First-principles data

We ran DD-PBE0 on HSE06 geometries on a defect pair of H at an interstitial site and a Zn vacancy defect in ZnO (zinc oxide) (charge +1, spin 1, about Cs symmetry, nucleus: O with 3 Zn at 2.01 to 2.02 Å, with the most spin, mean of 2 alike) and found that its isotropic ¹⁷O hyperfine coupling a is -24.6 MHz, its axial ¹⁷O hyperfine coupling b (A∥ = a + 2b) is -60.7 MHz, its quadrupole coupling eQVzz/h of ¹⁷O is -12.9 MHz and its net spin on the atom (in its Voronoi cell) is 0.826 electrons.

We ran r2SCAN ΔSCF on r2SCAN+rVV10 geometries on a Ti atom (in Cl3Ti; bonded to 3 Cl, and to 2 Si and 2 Ti of the surface) of reacted TiCl4 (split into Cl3Ti (on Si and Ti) and Cl (on Ti)) on bare C54-TiSi2(001) (coverage 0.64 per nm²) (remark: its lab check passed, but had no case like this; the thin slab distorts; the surface is metastable, as it has a lower form; other products may be lower; less sure for a transition metal in a compound) and found that its core-level Ti 2p3/2 binding-energy shift (relative to the substrate's own line) is 1.05 eV, its initial-state part of the Ti 2p3/2 shift (relative to the substrate's own line) is 1.41 eV and its final-state (screening) part of the Ti 2p3/2 shift (relative to the substrate's own line) is -0.36 eV.